- CHCHCHCHCCHO on the (211) surface of iridium: rev-vdW-DF2 nearest-neighbour C_ads–Ir_surf distance 2.04 Å, nearest-neighbour O_ads–Ir_surf distance 2.08 Å, maximum C–C bond distance in the adsorbate 1.48 Å, C–O bond length in the adsorbate 1.28 Å